1. As incorporated at one Si lattice site in the surface plane of NiSi(111) with mixed Ni–Si termination, axes b < a < c: BEEF-vdW on rescaled rev-vdW-DF2 geometries (remark: the same calculation in rev-vdW-DF2 missed its lab check on pure metals) reaction energy of As-for-Si substitution by AsH$_{3}$ gas, with 3/2 H$_{2}$(g) and solid Si as by-products -1.29 eV, energy change on moving the impurity to this site from an equivalent site 4.9 Å below the surface -1.27 eV
2. Ru in place of one Si atom 0.6 Å below the Si-terminated C54-TiSi2(111) surface, axes a < b < c, Ru relaxes off the site: rev-vdW-DF2 (remark: this method missed its lab check on pure metals; the clean surface is partly reconstructed; metastable, as a structure with a displaced host atom lies lower) reaction energy ΔE for host + Ru(s) → Ru-substituted host + Si(s) 1.10 eV, energy change on moving the impurity to this site from an equivalent site 4.4 Å below the surface 0.00 eV